DFT results

harmonic transition-state theory on optB88-vdW//rev-vdW-DF2 gives the reaction Zn(Me-amd)* → Zn* + Me-amd* on Ir(111) (Me-amd: N,N'-dimethylacetamidinate) (remark: the same calculation in rev-vdW-DF2 missed its lab check on barriers; no saddle was found on the path) a lg(k<sub>fwd</sub>/s⁻¹) at 200 °C of 13.0, a lg(k<sub>fwd</sub>/s⁻¹) at 300 °C of 13.1, a lg(k<sub>fwd</sub>/s⁻¹) at 400 °C of 13.1 and a log10 k<sub>b</sub> (s⁻¹ per site, unit coverages) at 300 °C of 9.8.
harmonic transition-state theory on r²SCAN+rVV10//rev-vdW-DF2 predicts that the reaction Si(CH3)3(OC(CF3)(CHC(CF3)(O)))* → hfac* + Si(CH3)3* on Ru(0001) (hfac: hexafluoroacetylacetonate) (remark: the same calculation in rev-vdW-DF2 missed its lab check on barriers) has a lg(k<sub>fwd</sub>/s⁻¹) at 200 °C of 2.1, a lg(k<sub>fwd</sub>/s⁻¹) at 300 °C of 3.8, a lg(k<sub>fwd</sub>/s⁻¹) at 400 °C of 5.0, a log10 k<sub>b</sub> (s⁻¹ per site, unit coverages) at 300 °C of 3.0 and a log10 of the reaction probability per incident gas molecule at 300 °C of 0.0.
harmonic transition-state theory on r²SCAN+rVV10//rev-vdW-DF2 predicts that *PF<sub>2</sub> → *PF + *F over Rh(211) (remark: the same calculation in rev-vdW-DF2 missed its lab check on barriers; the slab's lower magnetic state isn't used) has a lg(k<sub>fwd</sub>/s⁻¹) at 200 °C of 9.9, a lg(k<sub>fwd</sub>/s⁻¹) at 300 °C of 10.4, a lg(k<sub>fwd</sub>/s⁻¹) at 400 °C of 10.7 and a log10 k<sub>b</sub> (s⁻¹ per site, unit coverages) at 300 °C of 1.0.
harmonic transition-state theory on RPBE//rev-vdW-DF2 gives the reaction Mo(C6H6)* + O* → Mo(cyclo[CCHCHCHCHCH])* + OH* on Mo(111) a base-10 logarithm of the per-site forward rate constant in s⁻¹ at 200 °C and unit coverages of -2.4, a base-10 logarithm of the per-site forward rate constant in s⁻¹ at 300 °C and unit coverages of 0.2, a base-10 logarithm of the per-site forward rate constant in s⁻¹ at 400 °C and unit coverages of 2.0 and a log10 k<sub>b</sub> (s⁻¹ per site, unit coverages) at 300 °C of 5.7.